Computed values

monoclinic ZrO2 (space group P21/c), La on Zr's site next to a vacancy of O, charge -2, spin 1/2, on the O site with 3 Zr at a mean 2.09 Å, about C1 symmetry, nucleus: O with 4 Zr at 2.15 to 2.25 Å, 2.2 Å from the atom with the most spin; DD-PBE0 on HSE06 geometries; isotropic ¹⁷O hyperfine coupling a: -0.03 MHz; axial ¹⁷O hyperfine coupling b (A∥ = a + 2b): -4.66 MHz; quadrupole coupling eQVzz/h of ¹⁷O: 0.21 MHz; net spin on the atom (in its Voronoi cell): 0.056 electrons
hexagonal La2O3 (space group P-3m1), Si on La's site next to interstitial O, charge 0, spin 1/2, about C1 symmetry, nucleus: O with 1 O at 2.20 Å and 5 La at 2.49 to 2.84 Å, with the most spin; HSE06 (remark: this charge is never the stable one); isotropic ¹⁷O hyperfine coupling a: -86.4 MHz; axial ¹⁷O hyperfine coupling b (A∥ = a + 2b): -85.5 MHz; quadrupole coupling eQVzz/h of ¹⁷O: -8.98 MHz; field-gradient asymmetry η: 0.07; net spin on the atom (in its Voronoi cell): 0.555 electrons; net s spin on the atom (in its PAW sphere): 0.014 electrons
baddeleyite-type HfO2, Mg–Sc defect pair (Mg(Hf)–Sc(Hf)), charge 0, spin 1/2, about C1 symmetry, nucleus: O with 1 O at 1.33 Å, 1 Sc at 2.28 Å, 1 Hf at 2.30 Å and 1 Mg at 2.44 Å, with the most spin; r²SCAN on HSE06 geometries (remark: in a test radical the isotropic part was over 25% off the all-electron value); isotropic ¹⁷O hyperfine coupling a: -61.3 MHz; axial ¹⁷O hyperfine coupling b (A∥ = a + 2b): -71.5 MHz
zircon-type HfSiO4, F–F defect pair (F(O)–F(O)), charge +1, spin 1/2, about C2 symmetry, nucleus: O with 1 Si at 1.63 Å and 2 Hf at 2.13 to 2.31 Å, 3.22 Å from the atom with the most spin, mean of 2 alike; HSE06 (remark: this charge is never the stable one); isotropic ¹⁷O hyperfine coupling a: -5.39 MHz; axial ¹⁷O hyperfine coupling b (A∥ = a + 2b): -1.27 MHz; net spin on the atom (in its Voronoi cell): 0.014 electrons; net s spin on the atom (in its PAW sphere): 0.001 electrons; net p spin on the atom (in its PAW sphere): 0.004 electrons
β-Ga2O3 (space group C2/m), Mg–Mg defect pair (Mg(Ga)–Mg(Ga)), charge 0, spin 1, on the Ga site with 4 O at a mean 1.84 Å and the Ga site with 6 O at a mean 2.00 Å, about C1 symmetry, nucleus: O with 1 Ga at 1.88 Å and 2 Mg at 1.97 to 2.08 Å, with the most spin; r²SCAN on HSE06 geometries (remark: in a test radical the isotropic part was over 25% off the all-electron value); isotropic ¹⁷O hyperfine coupling a: -47.2 MHz; axial ¹⁷O hyperfine coupling b (A∥ = a + 2b): -54.4 MHz
corundum (Al2O3), C–Ga defect pair (C(Al)–Ga(Al)), charge +3, spin 1, about C1 symmetry, nucleus: O with 3 Al at 1.88 to 2.02 Å, with the most spin; HSE06; isotropic ¹⁷O hyperfine coupling a: -26.6 MHz; axial ¹⁷O hyperfine coupling b (A∥ = a + 2b): -59.2 MHz; quadrupole coupling eQVzz/h of ¹⁷O: -12.1 MHz; field-gradient asymmetry η: 0.19; net spin on the atom (in its Voronoi cell): 0.768 electrons; net s spin on the atom (in its PAW sphere): 0.012 electrons
alpha-quartz SiO2, Hf–S defect pair (Hf(Si)–S(O)), charge +1, spin 1/2, about C1 symmetry, nucleus: O with 2 Si at 1.60 to 1.62 Å, 3.05 Å from the atom with the most spin, the higher in isotropic coupling's size of 2 such; HSE06; isotropic ¹⁷O hyperfine coupling a: -2.25 MHz; axial ¹⁷O hyperfine coupling b (A∥ = a + 2b): -2.15 MHz; quadrupole coupling eQVzz/h of ¹⁷O: -5.05 MHz; field-gradient asymmetry η: 0.18; net spin on the atom (in its Voronoi cell): 0.012 electrons; net p spin on the atom (in its PAW sphere): 0.009 electrons
B1 MgO, Mg-site vanadium, charge +2, spin 1/2, about D4h symmetry, nucleus: O with 1 V at 1.90 Å and 5 Mg at 2.16 to 2.37 Å, 1.9 Å from the atom with the most spin, mean of 2 alike; PBEsol on HSE06 geometries; isotropic ¹⁷O hyperfine coupling a: 1.57 MHz; axial ¹⁷O hyperfine coupling b (A∥ = a + 2b): -0.74 MHz; quadrupole coupling eQVzz/h of ¹⁷O: -0.77 MHz; net spin on the atom (in its Voronoi cell): -0.021 electrons
monoclinic ZnGaInO4 (space group P2/m), Ga-site Re (Re(Ga)), Ga and Zn ordered in rows, charge +2, spin 1, about Cs symmetry, nucleus: O with 1 Re at 1.86 Å, 1 Ga at 1.99 Å and 1 Zn at 2.11 Å, 1.86 Å from the atom with the most spin, mean of 2 alike; r²SCAN on HSE06 geometries (remark: in a test radical the isotropic part was over 25% off the all-electron value); isotropic ¹⁷O hyperfine coupling a: -8.25 MHz; axial ¹⁷O hyperfine coupling b (A∥ = a + 2b): -9.17 MHz
ordered Hf0.5Zr0.5O2 (space group Pc), Al–H defect pair (Al(Zr)–H(i)), polar orthorhombic phase, Hf and Zr in alternate (001) planes, charge -1, spin 1/2, about C1 symmetry, nucleus: O with 1 H at 0.98 Å, 1 Al at 1.94 Å, 1 Zr at 2.39 Å and 1 Hf at 2.40 Å, 2.39 Å from the atom with the most spin; r²SCAN on HSE06 geometries (remark: this charge is never the stable one; in a test radical the isotropic part was over 25% off the all-electron value); isotropic ¹⁷O hyperfine coupling a: -28.0 MHz; axial ¹⁷O hyperfine coupling b (A∥ = a + 2b): -0.85 MHz
zircon (ZrSiO4), vacancy–vacancy defect pair (v(O)–v(Si)), charge -1, spin 1/2, about C1 symmetry, nucleus: O with 2 Zr at 2.07 to 2.15 Å and 1 O at 2.23 Å, with the most spin; PBEsol on HSE06 geometries (remark: this charge is never the stable one); isotropic ¹⁷O hyperfine coupling a: -39.8 MHz; axial ¹⁷O hyperfine coupling b (A∥ = a + 2b): -112 MHz; quadrupole coupling eQVzz/h of ¹⁷O: -12.3 MHz; net spin on the atom (in its Voronoi cell): 0.762 electrons
anatase TiO2, Ti-site Mn (Mn(Ti)), charge -1, spin 2, about D2d symmetry, nucleus: O with 2 Ti at 1.85 to 1.92 Å and 1 Mn at 2.02 Å, 2.02 Å from the atom with the most spin, mean of 4 alike; DD-PBE0 on HSE06 geometries; isotropic ¹⁷O hyperfine coupling a: -10.5 MHz; axial ¹⁷O hyperfine coupling b (A∥ = a + 2b): -0.63 MHz; quadrupole coupling eQVzz/h of ¹⁷O: -1.48 MHz; net spin on the atom (in its Voronoi cell): 0.037 electrons
wurtzite ZnO (space group P63mc), Cu on Zn's site next to Li on Zn's site, charge -1, spin 1/2, about Cs symmetry, nucleus: O with 3 Zn at 1.96 to 1.97 Å and 1 Cu at 2.01 Å, 2.01 Å from the atom with the most spin, mean of 2 alike; HSE06; isotropic ¹⁷O hyperfine coupling a: -11.5 MHz; axial ¹⁷O hyperfine coupling b (A∥ = a + 2b): -5.97 MHz; net spin on the atom (in its Voronoi cell): 0.030 electrons; net s spin on the atom (in its PAW sphere): 0.002 electrons; net p spin on the atom (in its PAW sphere): 0.026 electrons
tetragonal SrTiO3 (space group I4/mcm), Co on Ti's site, charge -1, spin 2, about C1 symmetry, nucleus: O with 1 Co at 1.85 Å, 1 Ti at 2.05 Å and 3 Sr at 2.64 to 2.78 Å, 1.85 Å from the atom with the most spin; PBEsol on HSE06 geometries (remark: the ground state is unsure; some of the distortion may be the host's own); isotropic ¹⁷O hyperfine coupling a: -16.2 MHz; axial ¹⁷O hyperfine coupling b (A∥ = a + 2b): -0.42 MHz; quadrupole coupling eQVzz/h of ¹⁷O: -1.24 MHz; net spin on the atom (in its Voronoi cell): 0.343 electrons
rutile SnO2 (space group P42/mnm), Cd on Sn's site, charge 0, spin 1, about D2h symmetry, nucleus: O with 2 Sn at 2.04 Å and 1 Cd at 2.12 Å, 3.02 Å from the atom with the most spin, mean of 2 alike; DD-PBE0 on HSE06 geometries; isotropic ¹⁷O hyperfine coupling a: -23.3 MHz; axial ¹⁷O hyperfine coupling b (A∥ = a + 2b): -19.2 MHz; quadrupole coupling eQVzz/h of ¹⁷O: 8.35 MHz; net spin on the atom (in its Voronoi cell): 0.229 electrons
rutile GeO2, Ge-site Fe (Fe(Ge)), charge 0, spin 1, about D2h symmetry, nucleus: O with 3 Ge at 1.87 to 1.91 Å, 3.45 Å from the atom with the most spin, mean of 4 alike; PBEsol on HSE06 geometries; isotropic ¹⁷O hyperfine coupling a: -1.40 MHz; axial ¹⁷O hyperfine coupling b (A∥ = a + 2b): -0.42 MHz; quadrupole coupling eQVzz/h of ¹⁷O: 7.72 MHz; net spin on the atom (in its Voronoi cell): 0.004 electrons